DFT results

DFT (LDA) gives Al substituting for Ge in Ba4Zn3Ge [Pmm2] (1 in 4) (remark: doubtful: it includes the strain energy of another functional's geometry) a ΔE_sub of 0.95 eV.